DFT results

PET-OMAD-S (machine-learned potential) gives C2Nb2STa2Te in Pmn21 (2 + 2 superlattice) a bulk modulus K of 211 GPa. MACE-MPA-0 (machine-learned potential) gives AlB2InN4 in P3m1 (1 + 1 superlattice) a bulk modulus K of 197 GPa.